Simulation summary

InGaZnO$_{4}$ (amorphous, low density, 5.24 g/cm³), O atom (neighbours Ga at 1.82 Å (which has 4 O), Ga at 1.85 Å (4 O), In at 2.29 Å (5 O)), no defects, quench #3, broadening = 1 eV, energy calibrated to expt. ZnO peak / LAK with a full core hole on r2SCAN geometries (remark: not checked against measurements; a learned potential made the glass) / O K-edge absorption cross section at the 1st of 3 peaks 0.89 Mb / O K-edge absorption cross section at the 2nd of 3 peaks 0.99 Mb / photoabsorption cross-section σ at the 3rd of 3 O K-edge peaks 0.38 Mb
amorphous In-Ga-Zn oxide (In:Ga:Zn = 1:3:6), O atom (neighbours Zn at 1.91 Å (which has 4 O), Zn at 1.98 Å (4 O), Zn at 1.99 Å (4 O), Zn at 2.08 Å (5 O)), defect-free, quenched sample 1, 1 eV broadening, energy scale calibrated to ZnO's measured peak / LAK with a full core hole on r2SCAN geometries (remark: not checked against measurements; a learned potential made the glass) / peak photoabsorption cross section in the single-peaked O K-edge spectrum 1.00 Mb
amorphous In-Ga-Zn oxide (In:Ga:Zn = 1:1:4), O atom (neighbours Zn at 1.91 Å (which has 3 O), Zn at 1.96 Å (4 O), Zn at 1.98 Å (4 O), Zn at 2.02 Å (4 O); 2.9 Å from the defect) at an O vacancy (charge +2; the missing O was bonded to 1 In, 1 Ga and 1 Zn; nearest metals In at 2.2 Å, Zn at 2.3 Å, Ga at 2.8 Å, Zn at 3.1 Å and Zn at 3.4 Å), 1 eV broadening, energy scale calibrated to ZnO's measured peak / r2SCAN with a full core hole (remark: not checked against measurements; a learned potential made the glass) / O K-edge absorption cross section at the 1st of 3 peaks 1.07 Mb / O K-edge absorption cross section at the 2nd of 3 peaks 0.49 Mb / photoabsorption cross-section σ at the 3rd of 3 O K-edge peaks 0.39 Mb
amorphous Ga2O3, O atom (neighbours Ga at 1.88 Å (which has 5 O), Ga at 1.89 Å (5 O), Ga at 1.91 Å (5 O)), defect-free, quenched sample 4, 1 eV broadening, energy scale calibrated to ZnO's measured peak / r2SCAN with half a core hole (remark: not checked against measurements; a learned potential made the glass) / O K-edge absorption cross section at the 1st of 3 peaks 1.01 Mb / O K-edge absorption cross section at the 2nd of 3 peaks 1.24 Mb / photoabsorption cross-section σ at the 3rd of 3 O K-edge peaks 0.52 Mb
amorphous In-Ga-Zn oxide (In:Ga:Zn = 5:1:3), O atom (of a hydroxyl; neighbours Zn at 2.03 Å (which has 4 O), Zn at 2.08 Å (4 O), In at 2.28 Å (6 O); H at 0.996 Å; 1.0 Å from the defect) at interstitial H (charge +1; as a hydroxyl; nearest metals Zn at 2.3 Å, Zn at 2.6 Å, In at 2.6 Å, In at 2.6 Å and Ga at 2.8 Å), 1 eV broadening, energy scale calibrated to ZnO's measured peak / LAK with a full core hole on r2SCAN geometries (remark: not checked against measurements; a learned potential made the glass) / peak photoabsorption cross section in the single-peaked O K-edge spectrum 1.87 Mb
amorphous InGaZnO_x (In/Ga/Zn molar ratio 1/1/2), O atom (neighbours Ga at 1.89 Å (which has 5 O), Zn at 1.97 Å (4 O), Zn at 2.08 Å (5 O), In at 2.18 Å (5 O)), no defects, quench #4, broadening = 1 eV, energy calibrated to expt. ZnO peak / r2SCAN with half a core hole (remark: not checked against measurements; a learned potential made the glass) / O K-edge absorption cross section at the 1st of 3 peaks 0.86 Mb / O K-edge absorption cross section at the 2nd of 3 peaks 1.01 Mb / photoabsorption cross-section σ at the 3rd of 3 O K-edge peaks 0.99 Mb